First-principles data

| crystal | space group | functional | remark | result |
|---|---|---|---|---|
| Sc2ZrSnN | P4/mmm | r2SCAN | metallic, and in good metals electrons carry most of the heat | bulk over shear modulus 2.35; longitudinal sound speed 5.84 km/s; transverse sound speed 3.04 km/s; mean sound speed 3.41 km/s; Debye temperature 388 K; minimum lattice thermal conductivity 0.97 W/(m K) |
| Pt₉AgZn₂ | P4/mmm | r2SCAN | - | interband ε2 (3 eV) 11; interband ε2 (5 eV) 4.6 |